According to SCAN, HfTiV2O8 (P1) (remark: doubtful: it includes the strain energy of another functional's geometry) has a ΔH_f of -3.14 eV per atom.

According to DFT-LDA, CoNiAs2 (Pmma) has a ΔH_f of -0.30 eV per atom.

At the PET-MAD-S 1.6 (machine-learned potential) level, LaYB4C4 (P4/m) shows a ΔH_f of -0.56 eV per atom.

According to vdW-DF-C09, a two-dimensional (2D) nanosheet of FeSe (iron selenide) (P4/nmm) (1 layer) (remark: doubtful: it includes the strain energy of another functional's geometry) has a ΔH_f of -0.04 eV per atom.

At the DFT-LDA level, Cd2SeSO8 (Amm2) (remark: doubtful: it includes the strain energy of another functional's geometry) shows a ΔH_f of -1.27 eV per atom.

At the vdW-DF-cx level, Na2HgO2 (I4/mmm) (remark: doubtful: it includes the strain energy of another functional's geometry) shows a ΔH_f of -1.22 eV per atom.

At the vdW-DF2 level, MgSnN2 (magnesium tin nitride) (P3m1) (remark: doubtful: it includes the strain energy of another functional's geometry) shows a ΔH_f of -0.40 eV per atom.

At the DFT (PBEsol) level, WTiO4 (Pmmm) shows a ΔH_f of -2.49 eV per atom.

At the PET-OMat-S (machine-learned potential) level, Ge7Si3 (Imm2) shows a ΔH_f of 0.01 eV per atom.

At the AM05 level, Sc4Au4SnGe3 (P-43m) (remark: doubtful: it includes the strain energy of another functional's geometry) shows a ΔH_f of -0.72 eV per atom.

At the r2SCAN+D3(BJ) level, GaAl4Sb5 (Imm2) (remark: doubtful: it includes the strain energy of another functional's geometry) shows a ΔH_f of -0.23 eV per atom.

At the PBE+D3(BJ) level, a two-dimensional (2D) nanosheet of Bi4S3Te3 (C2/m) (1 layer) shows a ΔH_f of -0.23 eV per atom.

At the MACE-MPA-0 (machine-learned potential) level, SnGeTi2O8 (Pmmm) shows a ΔH_f of -2.46 eV per atom.

According to DFT (PBE), GeSn2SiO8 (P3) has a ΔH_f of -1.73 eV per atom.

At the SevenNet-0 (machine-learned potential) level, MgZnCd4O6 (Cm) shows a ΔH_f of -1.38 eV per atom.

At the DFT (PBE) level, GaAl4As5 (I-4) (remark: doubtful: it includes the strain energy of another functional's geometry) shows a ΔH_f of -0.45 eV per atom.